{"formula": "fluorinated wurtzite ZnO(10-10) (F coverage 11.9 nm⁻²)", "case": "surface Zn atom (bonded to O and 2 F, and to O of the adsorbate; 0.3 Å below the adsorbate-free surface's top heavy atom) beside intact adsorbed hexafluoroacetylacetone (enol), surface concentration Γ = 0.75 nm⁻²", "xc": "HSE06 ΔSCF on r²SCAN+rVV10 geometries", "remark": "its lab check passed, but had no case like this; the surface is metastable, as it has a lower form; its calibration, in a metal, may not carry over; at best metastable, as a reacted form is lower; a bond of the surface opens", "Zn 2p3/2 core-level binding energy (CLBE, from the surface's pre-adsorption vacuum level, aligned to one measured peak) [eV]": 1028.85}